Computed values

| Formula | Space group | System | Theory | Result |
|---|---|---|---|---|
| Hf₈PTe₇Se₃₂ | C2/m | - | vdW-DF-cx | net moment 0.00 μB/atom |
| Lu2RhAl4Si2 | I4/mmm | (114) surface | r2SCAN | surface energy 1.41 J/m2 |
| BaO₃ | Aea2 | - | r2SCAN+rVV10 | bulk modulus 58 GPa |
| KHoO₂ | R3̄m | - | r2SCAN | energy of the cheapest swap of two unlike atoms 3.46 eV |